Computed values

crystal, symmetry, case, theory, remark, WF [eV]
Hf2TiN, Immm, "(100) face, slab thickness = 11.3 Å", TASK, -, 2.2
HgGeSe, P21/m, "(100) face, slab thickness = 15.7 Å", DFT (PBEsol), -, 4.2
MnZn2N3, Cmc21, "(100) surface, 4.7 Å film", DFT (PBEsol), not the ground state, 4.1
MoNi2Si3, R3m, "(11-20) face, slab thickness = 5.6 Å", HSE06 hybrid DFT, -, 4.5